DFT results

compound	system	functional	remark	shortest C–Mo bond length between adsorbate and surface [angstrom]	shortest O–Mo bond length between adsorbate and surface [angstrom]	longest intra-adsorbate C-H bond length [angstrom]	adsorbate C–O bond length [angstrom]	adsorbate O–H bond length [angstrom]
CH$_2$OH on Br-precovered Mo(321) (6.3 Br/nm²)	cell cross-section 1.11 nm^2	rev-vdW-DF2	the layer rearranges into a higher form than its reference, and a lower one may exist	2.34	2.20	1.11	1.46	0.99